DFT results

compound	system	theory	remark	log10 of the net rate per site in s⁻¹ at 150 °C, for this reaction in the absence of competing ones	log10 of the net rate per site in s⁻¹ at 250 °C, for this reaction in the absence of competing ones	log10 of the net rate per site in s⁻¹ at 350 °C, for this reaction in the absence of competing ones	log10 of the net rate per site in s⁻¹ at 450 °C, for this reaction in the absence of competing ones
amorphous SiO2 with 4.1 OH per nm², carrying the product of O-H* + Mo(cht)(CO)3 → O-Mo(CO)3(cht·H)*	reaction Mo(CO)3(cht·H)* + H2 → MoH(CO)3* + cht·H2, 1.45 nm² cell, gas at 10 Pa	transition-state theory on r2SCAN+rVV10	not checked against measurements; one patch of a glass that a learned potential made; the slab has a lower form	-10.3	-7.9	-6.3	-5.2